β-Ga2O3 (space group C2/m), Ag on Ga's site, charge -1, spin 1/2, on the Ga site with 6 O at a mean 2.00 Å, about C1 symmetry, nucleus: O with 2 Ga at 1.80 Å and 1 Ag at 2.08 Å, 2.08 Å from the atom with the most spin | HSE06 hybrid DFT | net p spin on the atom (in its PAW sphere) 0.078 electrons
monoclinic HfO2 (space group P21/c), Cd on Hf's site, charge -1, spin 1/2, about C1 symmetry, nucleus: O with 2 Hf at 1.98 to 2.04 Å and 1 Cd at 2.15 Å, 2.76 Å from the atom with the most spin | HSE06 hybrid DFT (remark: this charge is never the stable one) | net p spin on the atom (in its PAW sphere) 0.036 electrons